{"compound": "clean (010)-oriented NiSi surface (Pnma convention, b shorter than a and c)", "system": "I atom (bonded to H, and to Ni of the surface) of intact adsorbed HI, at a coverage of 0.89/nm²", "method": "r2SCAN+rVV10", "remark": "the thin slab distorts; the surface is metastable, as it has a lower form; at best metastable, as a reacted form is lower", "length of the I–H bond [angstrom]": 1.64, "d(I–Ni_surf) [angstrom]": 2.63, "vertical position with respect to the top non-H surface atom prior to adsorption [angstrom]": 2.7}